First-principles data

Calculations on W2S3Se (P3m1, trigonal) with rev-vdW-DF2 yield a cell volume per atom of 18.3 Å³ per atom.
Calculations on an isolated sheet of ZrSnSe4 with DFT (r2SCAN) yield a lowest zone-center optical phonon frequency (negative if imaginary) of 28.48 cm-1.
Calculations on Li2Sr6SbAsO12 (R-3, rhombohedral) ((11-20)-plane biaxial strain: +1.6%, cell clamped out of plane) with DFT (r2SCAN) yield an average electron effective mass of 0.44 mₑ.
With SevenNet-l3i5 (machine-learned potential), we obtain for ThTc2Si2 (I4/mmm, tetragonal) (under biaxial strain of -1.6% in the (001) plane) an E(ε) − E(0) of 4.517 meV atom⁻¹ and an average in-plane stress (tensile positive) of -2.489 GPa.
Calculations on a sheet of SnSSe (+1.2% biaxial strain in its plane) with DFT (PBEsol) (remark: without LO-TO splitting) yield a highest phonon wavenumber at q = 0 (without LO–TO splitting) of 318 cm-1.
Calculations on Ti2AuCuSi4 (P-4m2, tetragonal) (P = 15 GPa) with DFT (PBE) yield a density of states within about 0.2 eV of the Fermi energy of 0.433 states/eV per atom.
With SevenNet-0 (machine-learned potential), we obtain for AuCuSn2 (Imm2, orthorhombic) (remark: without LO-TO splitting) a highest phonon wavenumber at q = 0 (without LO–TO splitting) of 177 cm-1.
With rigid-ion Morse (force field), we obtain for Zr2SiGeO8 (Pmmm, orthorhombic) (under biaxial strain of -0.5% in the (010) plane) an E(ε) − E(0) of 1.162 meV atom⁻¹ and an average in-plane stress (tensile positive) of -3.434 GPa.